DFT results

Task: estimate the r²SCAN result for the (001) surface of Hg2Ge2AsP3 in C2 (ending in half a plane of As over Hg).
Answer: averaged surface energy E$_{surf}$ 0.57 J m-2 and azimuthally averaged mean surface stress (tensile > 0) 1.7 N/m

Q: What does r²SCAN give for the (101) surface of TmCr4Al8 in I4/mmm (ending in TmCr2Al2 over Al and, on the other side, ending in Al over Al and Cr2Al2)?
A: The averaged surface energy E$_{surf}$ is 1.66 J m-2 and the azimuthally averaged mean surface stress (tensile > 0) is 0.2 N/m.

Q: What does r²SCAN give for a (111)-oriented surface of InIrY$_4$ in F$\bar{4}$3m, no. 216 (outermost layer 3 Y, subsurface In and, on the other side, outermost layer 3 Y, subsurface IrIn$_3$)?
A: The averaged surface energy E$_{surf}$ is 1.08 J m-2 and the azimuthally averaged mean surface stress (tensile > 0) is 1.4 N/m.

Task: estimate the r²SCAN result for a (11$\bar{2}$0)-oriented surface of B$_2$Fe$_3$U in P6/mmm, no. 191 (outermost layer UFeB$_2$, subsurface 2 Fe and, on the other side, outermost layer 2 Fe, subsurface UFeB$_2$).
Answer: averaged surface energy E$_{surf}$ 2.56 J m-2 and azimuthally averaged mean surface stress (tensile > 0) 0.9 N/m

Task: estimate the r²SCAN result for a (110)-oriented surface of InNb$_6$Sb in Pm$\bar{3}$, no. 200 (outermost layer half a layer of InSb, subsurface 2 Nb).
Answer: averaged surface energy E$_{surf}$ 2.10 J m-2 and azimuthally averaged mean surface stress (tensile > 0) 3.4 N/m

Task: estimate the r²SCAN result for the (100) surface of MnV5O12 in C2 (ending in 3 O over O and, on the other side, ending in 2 O over MnV).
Answer: averaged surface energy E$_{surf}$ 0.58 J m-2 and azimuthally averaged mean surface stress (tensile > 0) 0.8 N/m

Q: What does r²SCAN give for a (110)-oriented surface of Cu$_2$O$_5$Sr$_3$ in Immm, no. 71 (outermost layer Sr$_3$Cu$_2$O$_3$, subsurface 2 O and, on the other side, outermost layer 2 O, subsurface Sr$_3$Cu$_2$O$_3$)?
A: The averaged surface energy E$_{surf}$ is 1.05 J m-2 and the azimuthally averaged mean surface stress (tensile > 0) is 1.1 N/m.

Task: estimate the r²SCAN result for a (111)-oriented surface of CuHfRhSn in F$\bar{4}$3m, no. 216 (outermost layer half a layer of Sn, subsurface Rh and, on the other side, outermost layer half a layer of Sn, subsurface Cu).
Answer: averaged surface energy E$_{surf}$ 1.59 J m-2 and azimuthally averaged mean surface stress (tensile > 0) 2.3 N/m